Relaxed structures from a DFT study of interstitial H near the interface of HfO2 on In-terminated InP(001)

They can include metastable forms and reference structures, such as a clean host or a free molecule. Learned potentials proposed many of the starting structures, and made any amorphous part.

A periodic cell (H5Hf80In96O182P80, charge -1), relaxed in HSE06:
443
Lattice="11.8136 11.8136 0 -11.8136 11.8136 0 -0.8021 0.7051 27.9106" pbc="T T T"
O 1.391 1.651 0.19
In -2.653 5.591 0.176
In -0.071 8.828 0.241
O 1.306 13.431 0.221
In -2.716 17.355 0.167
In -6.507 9.375 0.278
In 5.314 9.371 0.271
In -5.741 14.667 0.308
In -0.092 20.648 0.289
H 9.725 10.529 0.475
H -1.959 10.558 0.681
In 8.838 12.045 0.651
In -2.937 12.05 0.664
In -0.169 3.179 0.77
In -0.209 15.017 0.791
In -9.054 12.006 1.123
In 2.721 11.974 1.134
P 7.189 16.315 1.526
P -1.708 7.472 1.646
P 4.113 7.555 1.598
P -1.753 19.279 1.63
P 4.068 19.412 1.612
P 1.393 4.874 1.742
P 1.4 16.691 1.713
P -4.797 10.584 1.755
P 6.991 10.595 1.77
P -4.433 16.322 1.839
P 4.326 13.723 1.871
P 1.104 10.345 2.01
P -7.461 13.704 1.976
P 1.108 22.21 2.001
P -1.713 1.772 2.169
P -1.694 13.588 2.208
In 5.724 6.093 3.047
In 5.686 17.907 2.983
In -3.267 9.014 3.073
In 8.527 9.013 3.082
In -0.225 17.921 3.229
In 2.685 3.362 3.296
In -0.223 6.082 3.255
In 2.74 8.903 3.314
In 5.633 12.034 3.337
In 2.688 15.154 3.265
In 2.72 20.763 3.335
In -6.122 12.013 3.371
In 8.469 15.053 3.372
In -0.256 11.951 3.464
In 11.542 11.977 3.468
In -3.192 15.037 3.588
P -4.716 7.536 4.601
P 1.289 1.715 4.748
P 4.261 4.736 4.723
P 7.11 7.559 4.651
P -1.824 10.422 4.725
P 9.982 10.432 4.716
P 1.303 13.518 4.743
P 4.251 16.55 4.687
P -1.773 4.679 4.764
P 1.2 7.542 4.799
P -7.66 10.52 4.771
P 4.14 10.511 4.757
P 7.087 13.491 4.824
P 1.191 19.371 4.792
P -4.688 13.464 4.892
P -1.646 16.532 4.877
In -0.287 3.14 6.183
In -3.271 6.133 6.199
In 2.721 6.105 6.232
In -6.156 8.999 6.162
In -0.294 9.036 6.219
In 5.654 9.022 6.177
In -9.127 12.016 6.241
In 2.689 12.004 6.242
In 8.588 11.96 6.212
In -0.212 14.939 6.246
In -6.2 15.003 6.235
In 5.6 15.011 6.215
In 2.721 17.922 6.211
In -3.249 17.96 6.229
In -0.304 20.861 6.218
In -3.2 11.928 6.259
P 1.189 4.629 7.652
P -1.777 7.571 7.684
P 4.163 7.595 7.711
P -4.693 10.449 7.689
P 1.169 10.538 7.692
P 7.124 10.48 7.68
P -1.713 13.431 7.696
P 10.077 13.438 7.672
P -7.673 13.521 7.696
P 4.144 13.521 7.688
P -4.714 16.457 7.714
P 1.235 16.456 7.687
P 7.083 16.457 7.703
P -1.765 19.404 7.708
P 4.162 19.402 7.701
P 1.172 22.353 7.685
In 2.633 3.175 9.146
In -0.293 6.093 9.135
In -6.179 11.987 9.069
In 5.638 11.998 9.072
In -3.224 14.923 9.12
In 8.576 14.927 9.109
In -0.28 17.914 9.144
In 5.604 6.099 9.201
In -3.222 9.005 9.2
In 2.633 9.049 9.161
In -0.285 11.966 9.233
In 2.66 14.985 9.167
In 5.597 17.91 9.199
In -3.224 20.843 9.2
In 2.636 20.86 9.153
In -0.292 23.79 9.208
P -7.671 10.559 10.549
P 4.146 10.566 10.549
P -1.768 4.592 10.572
P 1.135 7.583 10.644
P -4.711 13.421 10.571
P 7.106 13.427 10.577
P -10.645 13.529 10.63
P 1.176 13.533 10.64
P -1.757 16.411 10.577
P 4.039 4.673 10.662
P -4.704 7.537 10.665
P -1.719 10.418 10.71
P 4.05 16.488 10.68
P -4.698 19.361 10.662
P 1.149 19.399 10.652
P -1.705 22.241 10.703
In -6.266 14.901 11.946
In -6.22 9.077 12.014
In 5.596 9.083 12.013
In 8.567 11.911 12.047
In -9.131 12.041 12.01
In 2.688 12.043 12.013
In 5.554 14.902 11.957
In -0.249 3.249 12.112
In -3.23 5.997 12.104
In -3.267 11.901 12.056
In -0.247 15.065 12.121
In -3.221 17.823 12.105
In 2.522 6.134 12.205
In 2.525 17.942 12.217
In -0.325 8.904 12.306
In -0.31 20.728 12.305
P -1.815 13.501 13.412
P 10.019 13.491 13.422
P -4.825 16.339 13.423
P 6.997 16.326 13.438
P -7.705 7.706 13.528
P 4.103 7.716 13.523
P -10.498 10.549 13.508
P 1.308 10.545 13.491
P 7.062 10.484 13.546
P -4.775 10.48 13.564
P -7.648 13.461 13.56
P 4.166 13.468 13.567
P 0.954 4.781 13.743
P -1.826 7.322 13.731
P -1.805 19.142 13.728
P 0.961 16.589 13.764
In -0.47 11.861 14.679
In -8.986 15.246 14.704
In 2.835 15.245 14.737
In -0.459 23.67 14.713
In -3.514 14.707 14.82
In 8.318 14.691 14.825
In -6.208 17.942 14.783
In 5.606 17.929 14.783
In -3.42 8.87 14.985
In -6.064 12.09 15.046
In 5.786 12.106 15.011
In -3.403 20.691 14.976
In -8.846 9.38 15.068
In 2.972 9.402 15.054
O -1.643 10.181 15.142
O -1.634 21.993 15.171
O 3.966 5.071 15.56
O 3.971 16.89 15.6
In -0.831 6.002 15.778
In -0.822 17.819 15.786
O -4.732 19.008 15.83
O -2.34 4.296 15.866
O -4.757 7.156 15.881
O -4.627 13.309 15.888
O 7.195 13.315 15.908
O -2.342 16.124 15.857
O -7.366 10.633 16.005
O 4.478 10.66 15.971
H 2.174 9.006 16.518
H 2.13 20.712 16.485
O -0.423 7.94 16.703
O -0.24 11.837 16.734
O -9.336 14.886 16.746
O -0.429 19.744 16.739
O 2.487 14.888 16.783
O -0.242 23.635 16.77
Hf -1.132 9.865 17.029
O 0.909 5.633 17.11
O -3.225 9.047 17.128
O 0.916 17.454 17.134
O -3.218 20.857 17.136
Hf -1.134 21.669 17.061
Hf 3.082 5.096 17.392
Hf 3.069 16.918 17.419
O -6.796 12.961 17.583
O 5.03 12.984 17.619
O -4.839 15.44 17.645
O 6.959 15.441 17.694
Hf -2.927 4.091 17.764
O 2.943 7.107 17.784
O -5.036 11.242 17.754
O 6.782 11.253 17.786
Hf -2.911 15.898 17.756
Hf -4.625 19.238 17.823
O -1.589 5.748 17.885
Hf -4.658 7.414 17.865
Hf 4.8 10.887 17.913
O -2.748 13.858 17.88
O 9.076 13.864 17.903
O -0.108 14.646 17.947
O -1.582 17.559 17.898
O 2.956 18.913 17.861
O -0.054 2.786 17.983
Hf -7.012 10.854 17.951
Hf -4.754 13.338 18.108
Hf 0.937 7.549 18.205
O -6.028 8.821 18.249
Hf 7.066 13.344 18.15
Hf -8.466 13.825 18.204
Hf 3.363 13.846 18.248
O -6.35 18.134 18.219
Hf 0.935 19.354 18.24
O 5.825 8.827 18.26
O 0.56 9.551 18.299
O -2.097 11.128 18.292
O 9.714 11.108 18.334
O -7.453 15.654 18.288
O 4.352 15.694 18.349
O 0.573 21.348 18.331
Hf -0.937 1.068 18.406
O -6.362 6.334 18.405
O -8.917 11.774 18.42
O 2.897 11.81 18.396
Hf -0.939 12.896 18.363
Hf 0.038 4.538 18.783
Hf 0.022 16.363 18.809
O -3.997 5.608 18.914
O -3.994 17.433 18.879
Hf -3.75 10.199 19.016
Hf 8.048 10.199 19.061
O 2.012 4.825 19.177
O 1.996 16.636 19.207
Hf 4.235 7.655 19.311
Hf -7.605 7.662 19.43
O -3.336 7.983 19.377
Hf -5.865 16.39 19.368
Hf 5.954 16.377 19.447
O -3.353 19.803 19.401
O -7.867 9.764 19.535
O 3.928 9.786 19.464
O -1.927 4.15 19.573
Hf 1.819 10.449 19.645
O -11.406 11.868 19.631
O 0.4 11.907 19.587
O -1.942 15.969 19.595
Hf -9.977 10.425 19.684
O -0.249 6.846 19.836
O -5.53 14.405 19.797
O 6.256 14.406 19.836
O 2.102 8.194 19.896
O -4.136 12.264 19.851
O 7.682 12.291 19.883
O -0.264 18.647 19.87
Hf -2.326 6.324 19.984
Hf -2.354 18.131 20.004
O 2.099 19.983 19.957
O -8.74 14.277 20.118
O 3.054 14.283 20.168
O 4.183 5.695 20.322
O -1.449 1.467 20.531
O -1.469 13.313 20.5
O 4.099 17.419 20.533
O -5.041 9.804 20.622
O -2.361 10.152 20.59
O -6.835 12.078 20.647
O -2.388 21.974 20.64
O 6.748 9.88 20.683
O 4.989 12.1 20.739
O 0.256 4.062 20.766
O 0.253 15.865 20.797
Hf 2.273 4.27 21.145
Hf -0.897 11.479 21.238
Hf 2.267 16.103 21.169
O 4.84 8.01 21.255
O 0.507 9.914 21.303
O 0.511 21.683 21.35
Hf -0.886 23.257 21.277
Hf -1.611 3.291 21.446
O -6.99 7.989 21.379
Hf -6.861 10.195 21.439
Hf 4.866 10.163 21.378
Hf -5.1 13.204 21.364
Hf 6.733 13.224 21.423
O -5.347 16.785 21.401
O -9.008 11.068 21.506
O 2.798 11.101 21.468
Hf -1.637 15.106 21.469
O 6.46 16.813 21.483
O -2.541 5.226 21.704
Hf 0.991 7.792 21.689
Hf -8.455 13.05 21.724
O -2.579 17.02 21.716
Hf 0.969 19.603 21.744
Hf 3.364 13.077 21.784
O 8.214 14.578 22.046
Hf -3.623 9.885 22.121
O -3.645 14.536 22.075
Hf 8.16 9.925 22.183
O -9.916 14.417 22.238
Hf -6.832 17.95 22.192
O 1.783 5.989 22.296
O 1.929 14.492 22.322
Hf 4.982 17.932 22.341
O 1.793 17.775 22.373
O -3.634 7.968 22.51
O -6.82 13.899 22.482
O 4.981 13.943 22.544
O -3.658 19.815 22.548
O -5.106 11.391 22.6
O -11.396 12.213 22.645
O 0.392 12.274 22.597
O 6.84 11.554 22.702
O -8.014 16.319 22.721
O -2.148 11.18 22.839
O -0.46 7.742 22.921
O 2.298 8.808 22.896
O 9.698 11.127 22.893
O -0.472 19.51 22.977
O 2.284 20.565 22.985
O 3.897 16.342 23.126
O -0.667 3.351 23.213
Hf -3.956 4.61 23.165
Hf 1.575 10.682 23.245
Hf -4.036 16.394 23.171
Hf -10.205 10.663 23.3
O -0.719 15.18 23.276
O 4.738 10.14 23.383
O -7.187 10.155 23.426
O -9.02 12.6 23.745
O 2.686 12.557 23.743
O -5.352 17.868 23.76
Hf 0.699 2.054 23.881
O -5.312 6.046 23.861
O 4.013 6.94 23.854
Hf 0.704 13.865 23.915
O 4.009 18.609 24.137
Hf 2.34 5.671 24.344
O -2.733 5.938 24.307
O -3.772 9.826 24.262
O 7.977 9.834 24.33
O -0.062 10.005 24.31
Hf -7.4 14.862 24.291
O -2.792 17.704 24.293
Hf 4.628 14.833 24.433
O 6.568 15.068 24.364
Hf 2.173 17.481 24.419
O -0.062 21.788 24.363
Hf -3.766 7.732 24.492
O -5.453 15.221 24.468
Hf -3.845 19.522 24.51
O -2.85 3.458 24.607
O 2.071 3.569 24.56
Hf -5.555 10.865 24.621
Hf 6.249 10.977 24.634
Hf 3.755 8.789 24.735
O -3.015 15.204 24.664
O 2.089 15.407 24.681
O 0.174 5.888 24.797
O -5.822 8.451 24.804
Hf -8.089 8.797 24.8
Hf -1.932 10.772 24.816
O -0.987 12.694 24.756
O 10.79 12.685 24.767
O 0.116 17.673 24.848
Hf -0.106 7.99 24.892
O 5.967 8.345 24.863
O 5.169 12.739 24.937
Hf -1.95 22.566 24.863
O -6.483 12.72 24.971
Hf -0.163 19.805 24.956
O -9.335 10.388 25.122
O 2.481 10.366 25.067
Hf -1.368 4.683 25.199
O 1.972 7.582 25.178
Hf -1.475 16.418 25.171
O -7.651 16.693 25.182
O -3.888 11.991 25.323
O 1.925 19.406 25.272
O -2.012 8.545 25.386
O 7.945 12.032 25.369
O -2.069 20.343 25.417
Hf -4.244 13.918 25.628
Hf 7.861 13.977 25.648
Hf -6.421 18.244 25.617
Hf -6.324 6.54 25.713
O -0.113 3.178 25.822
Hf -8.368 12.126 25.756
Hf 3.351 12.087 25.764
O -10.396 13 25.874
O 1.397 13.031 25.911
O -0.149 15.006 25.875
O 4.983 16.42 25.999
O -6.98 10.426 26.114
O 4.838 10.438 26.104
O -8.11 14.234 26.264
O -4.468 6.851 26.403
O 3.68 14.215 26.393
O -4.544 18.453 26.365
O 4.09 7.67 26.548
Hf -0.595 1.183 26.636
O -7.672 7.735 26.637
Hf -0.702 13.025 26.649
Hf -9.953 15.093 26.573
Hf 1.808 15.077 26.653
O 2.207 17.038 26.688
O 2.037 5.207 26.775
O -1.172 11.058 26.765
O -1.142 22.866 26.789
O -2.539 13.734 26.949
O 9.421 13.816 27.003
O 0.277 8.229 27.054
O 0.219 20.011 27.111
O -1.968 5.056 27.166
H -6.734 16.836 27.237
O -2.011 16.829 27.163
O 6.762 14.094 27.333
In 2.066 7.179 27.447
O -5.12 14.088 27.43
In 2.034 18.991 27.498
O 3.118 11.61 27.742
O -8.639 11.669 27.74
In 5.13 15.281 27.831
